triclinic Ca$_2$PbCuF$_8$ in P$\bar{1}$, No. 2 by r²SCAN => magnetisation 0.069 T
monoclinic TlBiCuCl$_6$ in C2, No. 5 by r2SCAN+rVV10 => volume 29.3 Å³ per atom
orthorhombic Zn$_3$SiAs$_4$ in Pmn2$_1$, No. 31 by r²SCAN => field gradient Vzz (Si) -0.42 ×10²¹ V/m², field gradient's asymmetry (Si) 0.72
tetragonal Ce$_2$N$_2$Te in I4/mmm, No. 139 by r2SCAN shifted to the HSE06 gap => calculated onset above band gap 0.09 eV, onset of direct absorption at 10 per μm 1.72 eV, direct absorption at 589 nm 25 per μm, efficiency of an ideal solar cell 0.5 μm thick by direct absorption 29.8 %